Simulation summary

Compound & Case & Method & Remark & E$_{B}$(Co 2p3/2) − E$_{B}$(substrate Co 2p3/2) [eV] & Co 2p3/2 initial-state shift vs. the substrate line [eV] & Co 2p3/2 core-level shift from the substrate line (final-state part only) [eV] \\
\hline
bare Co(0001) & surface Co atom (bonded to 9 Co, and to Br of the adsorbate; 0.1 Å above the adsorbate-free surface's top heavy atom; one of 6 alike) beside reacted Br2 (split into 2 × Br (on Co)), coverage 1.19 per nm² & r²SCAN ΔSCF on r²SCAN+rVV10 geometries & other products may be lower; about the mean of a spin-split line & -0.15 & -0.19 & 0.04 \\